{"compound": "orthorhombic ZnGeN₂", "space_group": "Pna2₁, #33", "system": "using the ZnSiN₂ cell parameters", "method": "PBEsol", "lowest optical phonon frequency at Γ (imaginary shown as negative) [cm-1]": 119.9, "average high-frequency dielectric constant": 5.612, "static refractive index n(0) averaged over directions": 2.369, "experiment": "ZnGeN2 (Pna21): refractive index 2.34 (film, at 632.8 nm, in the basal plane, TM guided mode, assumed to be n_y)"}
{"compound": "hexagonal diamond Si", "system": "(101̄0)-plane biaxial strain: +1%", "method": "LDA", "lowest optical phonon frequency at Γ (imaginary shown as negative) [cm-1]": 103.4}